Q: What does RPA@r2SCAN give for monoclinic CsRbH2BrCl3 (C2)?
A: The mixing energy relative to CsRbH2Cl4 and CsRbH2Br4 in the I422 structure is -1.764 meV atom⁻¹.